First-principles data

Crystal & Symmetry & Case & Functional & Remark & Surface energy σ [J/m2] \\
\hline
cattierite (cobalt disulfide) & - & (110) surface & DFT (r2SCAN) & - & 0.93 \\
tetragonal Ba3 Ga1 O5 & I4/mcm, no. 140 & (112) surface & DFT (r2SCAN) & - & 0.65 \\
tetragonal Ga2 Mg1 N4 Sn1 & I4̄2m, no. 121 & (111) surface & DFT (r2SCAN) & may be polar & 2.25 \\
cubic ordered Mg₀.₇₅Zn₀.₂₅O & Pm3̄m, no. 221 & (210) surface & DFT (r2SCAN) & - & 1.69 \\
Nb5S4 & I4/m & (130) surface & r2SCAN+rVV10 & - & 1.38 \\
triclinic ordered NiGe₀.₁₂₅Si₀.₈₇₅ & P1̄, no. 2 & (112̄) surface, non-spin-polarized & DFT (r2SCAN) & - & 1.83 \\
rhombohedral B3 In1 O6 & R3, no. 146 & (112̄0) surface & DFT (r2SCAN) & - & 0.67 \\
tetragonal Cu3 Pt4 Si1 & I4/mmm, no. 139 & (001) surface & DFT (r2SCAN) & - & 1.74 \\
rhombohedral TlBiSe₂ (thallium bismuth selenide) & R3̄m, no. 166 & (101̄4) surface & DFT (r2SCAN) & - & 0.24 \\
cubic C1 Ho3 Tl1 & Pm3̄m, no. 221 & (110) surface & r2SCAN+rVV10 & - & 1.60 \\
BaAg2Sn2 & I4/mmm & (102) surface & DFT (r2SCAN) & - & 0.67 \\
orthorhombic Ag1 In1 Te3 Zn1 & C222₁, no. 20 & (150) surface & r2SCAN+rVV10 & - & 0.47 \\